r2SCAN gives MoSi2 (C11b), (112)[1-10] symmetric tilt GB, Ru on Mo site (1 solute atom per 0.82 nm²) (remark: not checked against measurements) a free-surface segregation energy from a substitutional site in bulk MoSi2 (negative if bound) (solute at its most stable site on either fracture surface) of -1.29 eV.

r2SCAN gives Ta_Si substitutional defect at the coincidence-site interface of tetragonal-phase MoSi2(110) and Ti-terminated TiN(111) (areal solute density 1/0.71 nm⁻², commensurate 4:9 surface cells, θ = 0.1°, ε(TiN) = 0.9%, 0.6%) (remark: not checked against measurements; an idealized interface, with no sites tried inside the TiN; the conductor would break within itself first) a free-surface segregation energy from a substitutional site in bulk MoSi2 (negative if bound) (solute on the TiN fracture surface) of 0.86 eV.